DFT results

With r²SCAN+rVV10, we obtain for the Ta cluster of 2 atoms on β-Si3N4(10-10) carrying 4.5 NH2/nm² and 4.5 NH/nm² (unreacted with the surface) (remark: this method missed its lab check; may include a change of the surface itself; rests on an intact structure that is metastable against reacting with the surface; the flat form isn't level) an energy change on going from the flat-lying to the heaped or upright form of -0.21 eV.

Calculations on Mn 3-mer on Si(111) with a complete CH3 termination of one CH3 on every top Si atom (unreacted with the surface) with rev-vdW-DF2 (remark: the same calculation in r2SCAN+rVV10 missed its lab check; may include a change of the surface itself; rests on an intact structure that is metastable against reacting with the surface; the heaped form may be barely stable, or a saddle) yield an energy change on going from the flat-lying to the heaped or upright form of 0.13 eV.